DFT results

Compound & System & Method & Remark & In 3d XPS binding energy shift vs. the mean over In atoms in the defect-free film [eV] \\
\hline
glassy InGaZnO4 & In atom (with a share of the trapped electrons; neighbours O at 2.13, 2.15, 2.17 and 2.22 Å; nearest metal Ga at 2.74 Å; 5.53 Å from the defect) at interstitial H (charge -1; as a hydroxyl; nearest metals Ga at 2.5 Å, Ga at 2.7 Å, In at 2.7 Å, Zn at 2.7 Å and Ga at 2.8 Å) & r²SCAN ΔSCF & not checked against measurements; a learned potential made the glass; it may ionize in a larger cell; metals trap two of the electrons, and in HSE06 such forms are almost never as stable as charge +1; includes a lasting rearrangement of the glass; without the cell's charged background, about 0.2 eV higher per unit of positive charge & -0.51 \\